Calculated properties

We ran hybrid DFT (HSE06) on MgCu₂TiTe₄ (Pmm2) and found that its calculated band gap is 0.96 eV. When LaRuGa₃ (I4mm) is calculated with DFT (r2SCAN), the calculated band gap is 0.00 eV. When Cu2ZnZrSe4 (I-42m) is calculated with DFT (r2SCAN), the calculated band gap is 1.00 eV. When BaBi2Se6 (P-31m) is calculated with TASK, the calculated band gap is 0.00 eV.